formula & space group & case & theory & Seebeck coefficient with 10²⁰ electrons per cm³ at 900 K, with scattering in proportion to the density of states [μV/K] & Seebeck coefficient with 10²⁰ holes per cm³ at 900 K, with scattering in proportion to the density of states [μV/K] \\
\hline
triclinic RuP$_{3}$ & #2 & temperature: 900, doping: 20 & scattering in proportion to the density of states in r2SCAN with spin-orbit coupling & -229 & 302 \\
full-Heusler Ru$_{2}$TiGe & - & temperature: 900, doping: 20 & scattering in proportion to the density of states in r2SCAN with spin-orbit coupling & 124 & 86 \\